Simulation summary

isolated W atom on substrate-free 1T-TiS2 single layer with a cross-layer S vacancy pair on nearest-neighbour top and bottom sites | r²SCAN+rVV10 (remark: this method missed its lab check; the empty opening is metastable) | saddle-point energy for passing through, measured from the free-atom limit: -3.96 eV | formation energy of the pass-through transition state, referenced to bulk W: 4.40 eV | transition-state energy of through-layer migration, adatom on the pristine layer as reference: 1.45 eV
SiClF2(a) → SiClF(a) + F(a) on the Si-terminated (110) face of Mo3Si | optB88-vdW//rev-vdW-DF2 (remark: not checked against measurements) | reaction energy with each species adsorbed separately: 0.44 eV
yttrium-doped HfO2 in the polar Pca2_1 phase, Y on 6.25% of cation sites with compensating V_O on 1.56% of O sites, (111) epitaxial film, 0% biaxial strain, alloy modeled by one Hf30Y2O63 SQS | HSE06 on r²SCAN+rVV10 geometries (remark: not checked against measurements) | calculated energy gap (counting any defect levels): 4.94 eV
the gas-phase dissociative ionization e⁻ + InH2(iPr) → InH2 + iPr⁺ + 2 e⁻ | B2GP-PLYP-D3(BJ)//ωB97X-D3(BJ) (remark: not checked against measurements) | thermochemical threshold at 0 K: 9.63 eV
Cl loss from SiCl3F* to give SiCl2F* and Cl* on the Si-terminated (10-11) facet of hexagonal-phase MoSi2 | RPBE//rev-vdW-DF2 (remark: the reactant is unbound in this method, so this means little) | activation energy from the adsorbed reactant: 1.01 eV
polar orthorhombic (Pca21) ZrO2 with Ca on 3.12% of the cation sites and Mo on 3.12% of the cation sites, stress-free, one quasi-random Zr30CaMoO64 cell, single domain, axis 1 the long one and 3 along the polarization as counted from fluorite | DFT-PBEsol (remark: not checked against measurements) | elastic tensor component C44: 78 GPa | elastic tensor component C55: 78 GPa | elastic tensor component C66: 113 GPa
gas-phase dissociation Ge(OH)(Me-amd) → Ge(Me-amd) + OH, Me-amd: N,N'-dimethylacetamidinato | ωB97M-V//ωB97X-D3(BJ) (remark: not checked against measurements) | BDE at 0 K: 4.15 eV
atomic F adsorbed on α-quartz SiO2(10-10) with 7.6 vicinal silanols per nm², θ = 0.76 nm⁻² | r²SCAN+rVV10 | deformation energy of the surface: 3.83 eV | adsorbate-surface interaction energy relative to the deformed fragments: -4.87 eV | E_ads,nl (nonlocal dispersion part of the adsorption energy): -0.12 eV | adsorption ΔZPE: 0.07 eV | highest harmonic ν̃ of the adsorbate: 775 cm-1
Ge(100)-(2×1):H with one H per dimer atom, etch step (*Ge)2(*GeH)GeH + H(g) → (*Ge)2GeH2 + *GeH• (H• breaking the Ge-Ge dimer bond), periodic slab with a lateral area of 1.28 nm² | HSE06-D3(BJ)//r²SCAN+rVV10 with a ωB97M-V cluster correction (remark: not checked against measurements) | reaction energy from separated reactants to product: -1.39 eV
the reaction CH3CH2CH* → CH3CH2C* + H* on Al-terminated Al3Ta(110) | optB88-vdW//rev-vdW-DF2 (remark: the same calculation in rev-vdW-DF2 missed its lab check) | activation energy from the adsorbed reactant: 0.92 eV
w-Al0.75Sc0.25N:La with La at 16.7% of cation sites, (0001) epitaxial film, -2% biaxial strain, alloy modeled by one Al28Sc12La8N48 SQS, polarization reversal of 48 formula units along the lowest path found without constraints | HSE06 on r²SCAN+rVV10 geometries (remark: not checked against measurements; the path passes a structure below both polar states) | transition-state energy for polarization switching, relative to the initial polar state: 19.7 meV per formula unit
amorphous In-Ga-Zn oxide (In:Ga:Zn = 2:1:3), O atom (bonded to 2 In and 2 Zn; 3.46 Å from the defect) at interstitial H (charge +1; as a hydroxyl; nearest metals Zn at 2.4 Å, Zn at 2.4 Å, In at 2.7 Å, In at 2.8 Å and In at 2.8 Å) | HSE06 on r²SCAN geometries (remark: such values missed their lab check; a learned potential made the glass) | ¹⁷O NMR quadrupolar coupling parameter C_Q: -1.45 MHz
clean Si(100) surface with the p(2×2) buckled-dimer reconstruction, one impact of a neutral 50 eV Ar atom, normal incidence, impact parameters 1.79 Å to top-layer Si and 0.84 Å to Si at depth 1.4 Å, slab at 0 K, depth measured from the topmost host atom, positive inward | r²SCAN molecular dynamics (remark: one trajectory, not a mean) | total kinetic energy of the slab atoms after 0.8 fs: 0.00 eV | total kinetic energy of the slab atoms after 5 fs: 0.00 eV | total kinetic energy of the slab atoms after 9.2 fs: 0.00 eV | total kinetic energy of the slab atoms after 13.4 fs: 0.04 eV | total kinetic energy of the slab atoms after 17.8 fs: 0.27 eV | total kinetic energy of the slab atoms after 22.3 fs: 1.16 eV
gaseous WClBr, name: bromochlorotungsten | r²SCAN-D4//ωB97X-D3(BJ) (remark: not checked against measurements; a ground state's spin is unsure) | IE_v: 8.05 eV | first adiabatic ionization energy: 7.83 eV | EA_v: 1.49 eV
gas-phase reaction Hf(tBu)(NMe2)3 → HfH(NMe2)3 + Me2C=CH2 | transition-state theory on ωB97M-V//PBE0-D3(BJ) (remark: not checked against measurements) | log10 of the high-pressure-limit unimolecular rate constant k∞ in s⁻¹ at 200 °C: -2.9 | log10 of the high-pressure-limit unimolecular rate constant k∞ in s⁻¹ at 300 °C: 0.0 | log10 of the high-pressure-limit unimolecular rate constant k∞ in s⁻¹ at 400 °C: 2.0
interstitial H near the interface of amorphous Al2O3 on β-Ga2O3(-201), 0.0 Å into the β-Ga2O3 from interface 2, bonded to 1 O at charge +1, bonded to 1 Ga at charge -1, Fermi level at the VBM of β-Ga2O3, against H2 molecules | DFT-r2SCAN (remark: one site in one model; not checked against measurements) | defect formation energy E_f for q = +1: -2.61 eV